Calculated properties

Q: What does DFT (PBEsol) give for PaN [#225]?
A: The average DOS within approximately ±0.4 eV of the Fermi level is 0.800 states/eV per atom.

Q: What does DFT (PBEsol) give for Th5Bi3 [P63/mcm]?
A: The average DOS within approximately ±0.4 eV of the Fermi level is 1.216 states/eV per atom.

Q: What does DFT (PBEsol) give for substitutional Ti on the Nb site in delta′-NbN [#194] (5.56% Ti)?
A: The average DOS within approximately ±0.4 eV of the Fermi level is 0.247 states/eV per atom.

Q: What does revPBE give for Al2NiO4 spinel (remark: doubtful)?
A: The average DOS within approximately ±0.4 eV of the Fermi level is 0.415 states/eV per atom and the spin polarization ratio near the Fermi energy is -99.99 %.

Q: What does DFT-LDA give for substitutional vanadium on the Ta site in ordered Ta0.5Nb0.5N [#187] (25% V)?
A: The average DOS within approximately ±0.4 eV of the Fermi level is 0.222 states/eV per atom.

Task: estimate the AM05 result for neutral antisite Nb on the Al sublattice in AlCuNb2 [#47] (32-atom cell).
Answer: average DOS within approximately ±0.4 eV of the Fermi level 0.653 states/eV per atom

Q: What does PW91 give for a neutral Sn monovacancy in ordered Sn0.25Ge0.75 [#42] (32-atom cell)?
A: The average DOS within approximately ±0.4 eV of the Fermi level is 0.237 states/eV per atom.

Task: estimate the DFT (PBE) result for a neutral C monovacancy (site 1 of 5) in ZrHfAl4C5 [#160] (33-atom cell).
Answer: average DOS within approximately ±0.4 eV of the Fermi level 0.150 states/eV per atom